Calculations on Fe2NiIrPt (P4mm) with r2SCAN (remark: the magnetic order is undecided) yield a maximum on-site magnetic moment of 3.36 Bohr magnetons, a net magnetization of 0.11 T, a magnitude of the spin polarization at the Fermi level of 1 % and an energy of the lowest non-ferromagnetic order relative to the ferromagnetic state of -30 meV per magnetic atom.
Calculations on KFe2S2 (I4/mmm) with r²SCAN+rVV10 yield a maximum on-site magnetic moment of 2.95 Bohr magnetons, a net magnetization of 0.00 T and an energy of the lowest non-ferromagnetic order relative to the ferromagnetic state of -76 meV per magnetic atom.